Formula	Symmetry	Method	Remark	Magnetic moment [μB per atom]
GaPtMg2	F-43m	r²SCAN	-	0.00
TaCrN2	P63/mmc	r²SCAN	-	0.00
CrOCl	Pmmn	r2SCAN+U+rVV10	the magnetic order is undecided	1.00
Sr2ZnGe3P6O24	P1	r²SCAN	-	0.00
Al2BeSiO6	Pnma	r2SCAN+rVV10	-	0.00
Cs7AsTe2	P63/mmc	r2SCAN+rVV10	-	0.00
ordered Sc0.875Al0.125N	R-3m	r²SCAN	-	0.00
Hg3As4O12I2	C2/m	r2SCAN+rVV10	-	0.00